Simulation summary

1. iridium interstitial in amorphous La₂O₃, net charge -1, Fermi energy at midgap, cell average over ground-state sites: PBEsol on r2SCAN geometries (remark: not checked against measurements; a learned potential made the glass; charge or spin leaves the guest in some cells; an electronic state is unsure; the glass settled further in some cells) solution energy (against bulk Ir) 2.78 eV, solution energy (against a free Ir atom) -5.60 eV
2. zirconium disilicide (Cmcm, #63), Ti-on-Zr substitution (TiZr): PBEsol on r2SCAN geometries (remark: not checked against measurements) solution energy (against bulk Ti and bulk Zr) 0.53 eV
3. gold (Fm-3m, #225), substitutional Cd (CdAu): RPBE on r2SCAN geometries (remark: not checked against measurements) solution energy (against bulk Cd) -0.46 eV
4. amorphous GeS2, one H2O molecule, at one cell's lowest site, centred 2.49 Å from the nearest atom of the undisturbed glass, closest contact O to Ge 1.94 Å: rev-vdW-DF2 on r2SCAN+rVV10 geometries (remark: not checked against measurements; a learned potential made the glass) solution energy (from the free gas, negative if bound) -1.22 eV
5. amorphous ZrSiO₄ network, one Ne atom, min.-energy site, 1 cell, d(center–nearest atom) = 2.81 Å in pristine glass, min. contact d(Ne···O) = 2.83 Å: r2SCAN on r2SCAN+rVV10 geometries (remark: not checked against measurements; a learned potential made the glass) solution energy (from the free gas, negative if bound) -0.05 eV
6. silver (Fm-3m, #225), N in an interstitial position (Nᵢ), most stable position, N coordination: 6 Ag, N source: N₂(g): r²SCAN (remark: this method missed its lab check on heats of solution) solution energy (without zero-point energy) 3.18 eV, solution energy (with zero-point energy) 3.18 eV
7. Ta₄N₅ (I4/m, #87), Sb-on-N substitution (SbN), most stable of the symmetry-inequivalent sites, chemical-potential limits from the pure elements or the onset of spontaneous vacancies, other compounds neglected: r²SCAN (remark: not checked against measurements) solution energy (Ta-rich, Sb from bulk Sb) 5.80 eV, solution energy (N-rich, Sb from bulk Sb) 7.37 eV
8. hafnium diboride (P6/mmm, #191), Na in an interstitial position (Naᵢ): PBEsol on r2SCAN geometries (remark: not checked against measurements; may not be converged with the cell's size) solution energy (against bulk Na) 12.56 eV
9. niobium interstitial in amorphous Si₃N₄, net charge +1, Fermi energy at midgap, cell average over ground-state sites: PBEsol on r2SCAN geometries (remark: not checked against measurements; a learned potential made the glass; the guest binds to a flaw of the glass in some cells; this method may prefer other sites) solution energy (against bulk Nb) 1.20 eV, solution energy (against a free Nb atom) -6.50 eV
10. iridium monosilicide (Pnma, #62), Ru-on-Si substitution (RuSi): r²SCAN (remark: not checked against measurements) solution energy (against bulk Ru and bulk Si) 3.61 eV
11. gallium interstitial in amorphous Ta₃N₅, net charge +3, Fermi energy at midgap, cell average over ground-state sites: r2SCAN+rVV10 on r2SCAN geometries (remark: not checked against measurements; a learned potential made the glass) solution energy (against bulk Ga) -2.09 eV, solution energy (against a free Ga atom) -5.12 eV
12. Ta₄N₃ (I4/mmm, #139), In-on-Ta substitution (InTa), NaCl-type lattice with ordered vacancies, most favourable of the nonequivalent sites: RPBE on r2SCAN geometries (remark: not checked against measurements) solution energy (against bulk In and bulk Ta) 3.50 eV
13. titanium disilicide (Cmcm, #63), Cd-on-Ti substitution (CdTi): RPBE on r2SCAN geometries (remark: not checked against measurements) solution energy (against bulk Cd and bulk Ti) 5.00 eV
14. a-SiO₂ of ordinary density, built by bond switching, containing one interstitial W atom, net charge +1, Fermi energy at midgap, cell average over ground-state sites: DD-PBE0 on r2SCAN geometries (remark: not checked against measurements; the glass is a bond-switching model; this method may prefer other sites) solution energy (against a free W atom) -1.80 eV
15. cobalt monosilicide (P2₁3, #198), Cl in an interstitial position (Clᵢ), most stable site, Cl next to 2 Co and 2 Si, host Si displaced off the lattice sites, Cl taken from Cl₂ gas: RPBE on rescaled r2SCAN geometries (remark: not checked against measurements; the small cell strains the interstitial, raising its energy) solution energy (without zero-point energy) 8.40 eV, solution energy (with zero-point energy from r2SCAN) 8.46 eV
16. titanium diboride (P6/mmm, #191), La-on-Ti substitution (LaTi), chemical-potential range limited by precipitation of the pure elements or by vacancies forming spontaneously, without other compounds as competing phases: PBEsol on r2SCAN geometries (remark: not checked against measurements; may not be converged with the cell's size) solution energy (Ti-rich, La from bulk La) 7.36 eV, solution energy (B-rich, La from bulk La) 3.97 eV